compound & symmetry & theory & DOS within ~0.2 eV of E_F [states/eV per atom] \\
\hline
Mo2Ni & No. 140 & GGA-PBEsol & 1.028 \\